Computed values

When Ba2ZrSnO6 [P4/mmm] is calculated with SevenNet-l3i5 (machine-learned potential) (remark: without LO-TO splitting), the maximum zone-center phonon frequency (no LO-TO splitting) is 672 cm⁻¹.